r²SCAN predicts that NpRh$_{3}$H in Pm-3m has a calculated band gap including spin-orbit coupling of 0.00 eV.
HSE predicts that BaAuSb in P6$_{3}$/mmc has a calculated band gap including spin-orbit coupling of 0.00 eV.
HSE predicts that TiTeSe in P2/m has a calculated band gap including spin-orbit coupling of 0.00 eV.
HSE predicts that Cd$_{5}$ZnBr$_{12}$ in C2/m has a calculated band gap including spin-orbit coupling of 3.94 eV.
r²SCAN predicts that Sc6AuZn5 in Cmmm has a calculated band gap including spin-orbit coupling of 0.00 eV.
r²SCAN predicts that IrAl$_{3}$ in P4$_{2}$/mnm has a calculated band gap including spin-orbit coupling of 0.00 eV.
r²SCAN+rVV10 gives K$_{3}$Pb$_{2}$NpTe$_{6}$ in C2/m a calculated band gap including spin-orbit coupling of 0.00 eV.
r²SCAN gives Ti2AuZn in P4/mmm a calculated band gap including spin-orbit coupling of 0.00 eV.
r²SCAN predicts that Mg$_{5}$Hg$_{3}$ in P6$_{3}$/mcm has a calculated band gap including spin-orbit coupling of 0.00 eV. Experimentally, it has a band gap of 0 eV (hP16 (Mn5Si3 type), a metal, no gap).
r²SCAN gives Cu$_{4}$AuZn$_{4}$ in I4/mmm a calculated band gap including spin-orbit coupling of 0.00 eV.
HSE gives KAuTe in P6$_{3}$/mmc a calculated band gap including spin-orbit coupling of 0.00 eV.
HSE predicts that YbAgBi in P6$_{3}$mc has a calculated band gap including spin-orbit coupling of 0.00 eV.
r²SCAN gives ScNb$_{6}$Sn$_{5}$ in R-3m a calculated band gap including spin-orbit coupling of 0.00 eV.
r²SCAN predicts that La$_{2}$IrSi$_{3}$ in P6/mmm has a calculated band gap including spin-orbit coupling of 0.00 eV.
r²SCAN predicts that CaAg2Au4Ga in R-3m has a calculated band gap including spin-orbit coupling of 0.00 eV.
r²SCAN predicts that Ti$_{2}$TaMo$_{3}$ in Cmmm has a calculated band gap including spin-orbit coupling of 0.00 eV.